NbTiS4 (P2/m, monoclinic) by r2SCAN+rVV10 (remark: doubtful: it includes the strain energy of another functional's geometry) → energy of mixing from TiS2 and NbS2 in the P-3m1 structure 3.684 meV/atom